{"compound": "cubic FeLiRb2F6", "space_group": "Fm-3m", "method": "r2SCAN+U", "enthalpy of formation [eV/atom]": -2.98}
{"compound": "chalcopyrite zinc tin arsenide", "space_group": "I-42d", "method": "r2SCAN+rVV10", "enthalpy of formation [eV/atom]": -0.25, "experiment": "formation enthalpy = -58.6 kJ/mol"}
{"compound": "TlMg4Te30O65", "space_group": "R3", "system": "no spin", "method": "r²SCAN", "enthalpy of formation [eV/atom]": -1.22}
{"compound": "monoclinic dibarium trisilicate", "space_group": "P2_1/c", "method": "r²SCAN", "enthalpy of formation [eV/atom]": -3.19, "experiment": "formation enthalpy = -965.4 kcal/mol (298 K)"}
{"compound": "Fe8Co16Sn7B", "space_group": "Fm-3m", "method": "GGA-PBEsol", "enthalpy of formation [eV/atom]": 0.01}
{"compound": "monoclinic PdGeTeO6", "space_group": "C2", "system": "NSP calculation", "method": "r²SCAN", "enthalpy of formation [eV/atom]": -1.07}
{"compound": "hexagonal NiGd4Si3O13", "space_group": "P6_3", "method": "r²SCAN", "enthalpy of formation [eV/atom]": -3.25}
{"compound": "triclinic rhenium ditelluride", "space_group": "P-1", "method": "r2SCAN+rVV10", "enthalpy of formation [eV/atom]": -0.10}
{"compound": "orthorhombic Hf3EuN5", "space_group": "Cmcm", "method": "r²SCAN", "enthalpy of formation [eV/atom]": -1.77}
{"compound": "monoclinic Ta7Cs4Se14", "space_group": "Pm", "method": "r²SCAN", "enthalpy of formation [eV/atom]": -1.14}
{"compound": "CaLa2SnO6", "space_group": "P21/c", "method": "r2SCAN+rVV10", "enthalpy of formation [eV/atom]": -3.20}
{"compound": "hexagonal Be5CuHf3", "space_group": "P-62m", "method": "r²SCAN", "enthalpy of formation [eV/atom]": -0.17}
{"compound": "tetragonal V16PdAg8Ca3O48", "space_group": "P4", "method": "r2SCANh", "enthalpy of formation [eV/atom]": -2.23}
{"compound": "GaAl4S8", "space_group": "F-43m", "method": "r2SCAN+rVV10", "enthalpy of formation [eV/atom]": -1.06}
{"compound": "Mg3Hf5O13", "space_group": "R-3", "method": "r²SCAN", "enthalpy of formation [eV/atom]": -3.46}
{"compound": "cubic U3PbTl4O12", "space_group": "Im-3m", "method": "r²SCAN", "enthalpy of formation [eV/atom]": -2.39}
{"compound": "orthorhombic Hf2ThO6", "space_group": "Pnma", "method": "HSE06", "enthalpy of formation [eV/atom]": -3.72}
{"compound": "Bi12MoSb11Te36", "space_group": "P1", "method": "r2SCAN+rVV10", "enthalpy of formation [eV/atom]": -0.17}
{"compound": "tetragonal Sn3Pt10Co2Ca", "space_group": "P4/mmm", "method": "r²SCAN", "enthalpy of formation [eV/atom]": -0.42}
{"compound": "rhombohedral Ti9Zn2Hg2N8", "space_group": "R-3m", "system": "NSP calculation", "method": "r²SCAN", "enthalpy of formation [eV/atom]": -1.50}
{"compound": "ZnAlSbSe", "space_group": "R3m", "method": "HSE06+D3", "enthalpy of formation [eV/atom]": -0.48}
{"compound": "hexagonal InBaGe4N7", "space_group": "P6_3mc", "method": "r²SCAN", "enthalpy of formation [eV/atom]": -0.37}
{"compound": "hexagonal indium monotelluride", "space_group": "P6_3/mmc", "method": "r2SCAN+rVV10", "enthalpy of formation [eV/atom]": -0.44, "experiment": "InTe (I4/mcm): formation enthalpy = -17.2 kcal/mol (298 K)"}
{"compound": "PbCu2SiS4", "space_group": "I-42m", "method": "HSE06", "enthalpy of formation [eV/atom]": -0.56}